compound & space group & case & theory & volume [Å³/atom] \\
\hline
ordered ZnS$_{0.5}$Se$_{0.5}$ & #115 & +1.5% biaxial strain in the (100) plane & PET-MAD-S 1.6 (machine-learned potential) & 21.5 \\
Al$_{8}$Cu$_{3}$Pt & #21 & - & PET-OMat-S (machine-learned potential) & 15.4 \\